First-principles data

According to HSE06+D3, C8O4Te2 (space group Pnnm) (+3% biaxial strain in the (001) plane, other dimensions held) has a lowest ω_opt(Γ) (< 0 if imaginary) of 26.63 cm^-1.

At the DFT-PBEsol level, Ta5Sb (space group No. 10) shows a lowest ω_opt(Γ) (< 0 if imaginary) of 59.07 cm^-1.